* Mg at the Σ11 (113)[1-10] symmetric tilt grain boundary of fcc Cu, one segregated atom for every 0.85 nm² of boundary: r2SCAN (remark: this method missed its lab check) E_seg at the most favorable segregation site, relative to a substitutional site in bulk Cu (negative if bound) -0.24 eV
* zirconium at the coincidence-lattice interface of copper (111) with the titanium-terminated (111) face of TiN, solute on an Cu site 1.1 Å from the interface, one per 0.66 nm², 4:3 cell match, 30° rotation, TiN strain -2.4% and -2.4%: r2SCAN (remark: not checked against measurements; an idealized interface, with no sites tried inside the TiN) solute segregation energy, referenced to a substitutional site in bulk Cu (negative values favour segregation) 0.31 eV
* Ta at the coincidence interface of Cu(111) with Ta-terminated WC-type TaN(0001), Γ = 1/0.66 atoms/nm², 4:3 interface supercell, twisted by 30°, TaN lattice strained -0.6% and -0.6%: RPBE (remark: not checked against measurements; an idealized interface, with no sites tried inside the TaN) E_seg at the most favorable segregation site, relative to a substitutional site in bulk Cu (negative if bound) -0.70 eV